Calculated properties

crystal & symmetry & method & remark & result \\
\hline
Cr3MnAl2 & P4mm & r2SCAN & - & elastic modulus (E) 211 GPa; Poisson's coefficient ν 0.13; elastic anisotropy index Aᵁ 0.82 \\
amorphous FeBC alloy (atomic ratio Fe:B:C = 66:28:6) & - & r2SCAN & a learned potential made the glass & elastic modulus (E) 181.825 GPa \\
amorphous Ni61Cu16Ca13Ti10 & - & r2SCAN & a learned potential made the glass; the density missed its lab check & elastic modulus (E) 80.055 GPa; mean coordination by solid-angle shells 11.730; mean bond length by solid-angle shells 2.649 Å \\
amorphous Fe84P16 & - & r2SCAN & a learned potential made the glass & elastic modulus (E) 135.495 GPa \\
amorphous ZrNiAl alloy (atomic ratio Zr:Ni:Al = 67:26:7) & - & r2SCAN & a learned potential made the glass & elastic modulus (E) 67.867 GPa \\
amorphous Ni80Si20 & - & r2SCAN & a learned potential made the glass & elastic modulus (E) 130.591 GPa \\
amorphous CoB alloy (atomic ratio Co:B = 82:18) & - & r2SCAN & a learned potential made the glass & elastic modulus (E) 151.137 GPa \\
amorphous WTaCu alloy (atomic ratio W:Ta:Cu = 64:24:12) & - & r2SCAN & a learned potential made the glass & elastic modulus (E) 156.084 GPa \\
amorphous FeBP alloy (atomic ratio Fe:B:P = 65:29:6) & - & r2SCAN & a learned potential made the glass & elastic modulus (E) 193.958 GPa \\
amorphous Fe76B18Nb6 & - & r2SCAN & a learned potential made the glass; the density missed its lab check & elastic modulus (E) 160.312 GPa; mean coordination by solid-angle shells 12.250; mean bond length by solid-angle shells 2.51 Å \\
amorphous FeBP alloy (atomic ratio Fe:B:P = 65:22:13) & - & r2SCAN & a learned potential made the glass & elastic modulus (E) 159.749 GPa \\
amorphous Zr$_4$Zn alloy & - & r2SCAN & a learned potential made the glass & elastic modulus (E) 61.503 GPa \\
amorphous MoHf alloy (atomic ratio Mo:Hf = 78:22) & - & r2SCAN & a learned potential made the glass & elastic modulus (E) 113.226 GPa \\
amorphous Zr72Mo28 & - & r2SCAN & a learned potential made the glass & elastic modulus (E) 61.855 GPa \\
a-TiZrN (atomic ratio Ti:Zr:N = 42:22:36) & - & r2SCAN & a learned potential made the glass & elastic modulus (E) 164.591 GPa \\
amorphous FeSiB alloy (atomic ratio Fe:Si:B = 68:9:23) & - & r2SCAN & a learned potential made the glass & elastic modulus (E) 183.336 GPa \\
amorphous Mo71Zr29 & - & r2SCAN & a learned potential made the glass & elastic modulus (E) 90.889 GPa \\
amorphous WTi alloy (atomic ratio W:Ti = 78:22) & - & r2SCAN & a learned potential made the glass & elastic modulus (E) 159.222 GPa \\